| Compound | Symmetry | System | Functional | Remark | Result |
|---|---|---|---|---|---|
| Ni3S | No. 12 | - | DFT (r2SCAN) | - | cell parameter a 7.913 Å; cell length b 3.510 Å; c 6.928 Å; ρ_calc 7.395 g cm⁻³; ⟨dNN⟩ 2.191 Å; lattice parameter β (conventional cell) 103.7 ° |
| Cu8Gd7Ge10 | No. 65 | - | PBE+U | - | cell parameter a 6.747 Å; cell length b 32.34 Å; c 4.282 Å |
| Au5Cr3 | No. 65 | (001) in-plane biaxial strain of -3% | DFT-PBEsol | not the ground state | cell parameter a 7.003 Å; cell length b 8.191 Å; c 4.441 Å; ρ_calc 14.87 g cm⁻³; ⟨dNN⟩ 2.694 Å; d_min(Cr–first shell) 2.682 Å |
| Y4Ge3 | No. 220 | under an applied pressure of 1.5 GPa | DFT (r2SCAN) | - | cell parameter a 8.787 Å; ρ_calc 5.615 g cm⁻³; ⟨dNN⟩ 2.879 Å; avg. NN distance at the Ge site (4 neighbors) 2.879 Å |